{"formula": "Mo3InCd2Se8", "sg": "R-3m", "xc": "r²SCAN", "formation energy [eV per atom]": -0.6}
{"formula": "NaI3O8", "sg": "P-4", "xc": "r²SCAN", "modulus of rigidity (G) [GPa]": 12, "modulus of elasticity [GPa]": 29}
{"formula": "Nb2YO6", "sg": "C2/m", "xc": "r2SCAN+rVV10", "mass density [g/cc]": 5.08, "formation energy with respect to competing phases [meV atom⁻¹]": 114, "atomization energy per atom [eV per atom]": 7.06, "Fermi-level density of states [per eV per atom]": 0.17}
{"formula": "Ba3Sn4Bi", "sg": "Cmc21", "xc": "Meep, on r2SCAN+rVV10", "contrast for dense lines and spaces on the mask [%]": 93.1, "mask-induced best-focus difference between two pitches [nm]": 15.0}